- cubic Rh in Fm-3m, #225, (111) cleavage with H occupying interstitial sites on the fracture plane, hydrogen sheet concentration 5.33/nm², equivalent to 1 in every 3 primitive planar cells, neutral supercell, split at an interlayer distance of 2.19 Å: RPBE on rescaled r²SCAN geometries (remark: may be of another magnetic state) change in the relaxed work of separation per H atom (its segregation energy from the crystal to the new surface, negative if it embrittles) -0.74 eV, relative change in the relaxed work of separation (from the pure crystal's) -16.9 %